Calculated properties

We ran r2SCAN with half a core hole on an O atom (neighbours Zn at 1.93 Å (which has 4 O), Zn at 1.98 Å (5 O), Ga at 2.07 Å (6 O), In at 2.11 Å (6 O)) in non-crystalline InGaZnO4 formed by cooling at 270 kelvin per picosecond (pristine, quenched model 1, 1 eV broadening, energies calibrated against the measured ZnO peak) (remark: not checked against measurements; a learned potential made the glass) and found that its O K-edge XANES peak height (absolute cross section, peak 1 of 3) is 1.24 Mb, its O K-edge XAS intensity at the top of peak 2 of 3 (as a cross section) is 0.82 Mb and its absolute height of the 3rd of 3 oxygen K-edge absorption peaks is 0.88 Mb.